We ran SevenNet-0 (machine-learned potential) on a N-on-O substitution (site 3 of 5) in HfNb3O8 (space group No. 71) (1 in 16) and found that its substitution energy E_sub is 3.02 eV.
When Bi substituting for Ge (4-fold site) in Ge5SiN8 (space group R-3m) (1 in 10) is calculated with AM05 (remark: doubtful: it includes the strain energy of another functional's geometry), the substitution energy E_sub is 4.17 eV.
When a B-on-Si substitution (site 1 of 3) in ordered Sn0.1Ge0.6Si0.3 (space group No. 8) (1 in 9) is calculated with PBEsol (remark: doubtful), the substitution energy E_sub is 0.61 eV.
When Br substituting for Se in Mo2S2SeTe (space group P3m1) (1 in 4) is calculated with LDA (remark: doubtful: it includes the strain energy of another functional's geometry), the substitution energy E_sub is 0.93 eV.
We ran PBEsol on a Zr-on-Ti substitution in SnTiO4 (space group No. 65) (1 in 4) and found that its substitution energy E_sub is -0.95 eV.
When C substituting for N (next to 3 Ge) in Zr3Ge3N8 (space group R3) (1 in 16) is calculated with SevenNet-0 (machine-learned potential), the substitution energy E_sub is 1.58 eV.
When Na substituting for K (8-fold site) in K3TaO8 (space group I-42m) (1 in 6) is calculated with PBEsol, the substitution energy E_sub is 0.60 eV.
We ran PBEsol on a Bi-on-Hg substitution (site 1 of 2) in Hg2CdSe3 (space group No. 156) (1 in 8) (remark: doubtful) and found that its substitution energy E_sub is 0.79 eV.
We ran PET-OMat-S+D3(BJ) (machine-learned potential) on an Al-on-Sn substitution in stannite copper zinc tin sulphide (1 in 4) and found that its substitution energy E_sub is -1.66 eV.
We ran PBE on a Fe-on-Co substitution in Ga5CoY (space group No. 123) (1 in 4) and found that its substitution energy E_sub is 0.36 eV.
We ran PBEsol on a Sc-on-Nb substitution in Co4MoNb (space group No. 216) (1 in 4) and found that its substitution energy E_sub is -0.07 eV.
When a Ta-on-Zr substitution in Pt6ZrCa (space group No. 123) (1 in 4) is calculated with PBE (remark: doubtful), the substitution energy E_sub is 1.04 eV.
We ran LAK on a C-on-N substitution in H4NF phase I (1 in 6) (remark: doubtful: it includes the strain energy of another functional's geometry) and found that its substitution energy E_sub is 4.25 eV.
We ran PBEsol on a Zr-on-Ti substitution (site 1 of 2) in TiSi2C3 (space group No. 156) (1 in 8) and found that its substitution energy E_sub is 0.65 eV.
When Sc substituting for Zr (next to 3 C and 3 N) in Zr4CN3 (space group R-3m) (1 in 16) is calculated with PET-MAD-S 1.6 (machine-learned potential), the substitution energy E_sub is -0.11 eV.
We ran PBE+D3(BJ) on a Si-on-Ga substitution in zinc blende gallium(III) antimonide (space group No. 216) (1 in 16) (remark: doubtful: it includes the strain energy of another functional's geometry) and found that its substitution energy E_sub is 0.96 eV.
When an As-on-Te substitution in wurtzite beryllium telluride (space group No. 186) (1 in 18) is calculated with r²SCAN, the substitution energy E_sub is 1.28 eV.
We ran LDA on a Cd-on-Ga substitution (site 1 of 2) in GaIn2N3 (space group No. 156) (1 in 6) and found that its substitution energy E_sub is 2.73 eV.
We ran LDA on a Si-on-P substitution in Ga4AsPSb2 (space group No. 6) (1 in 4) (remark: doubtful: it includes the strain energy of another functional's geometry) and found that its substitution energy E_sub is 1.02 eV.
When a Nb-on-Hf substitution (site 2 of 4) in Hf2SSeTe2 (space group No. 156) (1 in 12) is calculated with PBE (remark: doubtful: it includes the strain energy of another functional's geometry), the substitution energy E_sub is 1.47 eV.
We ran r2SCAN+D3(BJ) on an In-on-Mo substitution in ordered W0.5Mo0.5S2 (space group No. 187) (1 in 4) and found that its substitution energy E_sub is 5.47 eV.
We ran SevenNet-0 (machine-learned potential) on an Al-on-Ge substitution in dinickel germanide (space group No. 194) (1 in 12) and found that its substitution energy E_sub is -0.83 eV.
We ran PBEsol on a Sc-on-Hf substitution in AlB2-type hafnium diboride (1 in 8) and found that its substitution energy E_sub is 0.18 eV.
When a Pb-on-Ti substitution in ordered Zr0.5Ti0.5N (space group No. 166) (1 in 7) is calculated with PBE (remark: doubtful: it includes the strain energy of another functional's geometry), the substitution energy E_sub is 7.92 eV.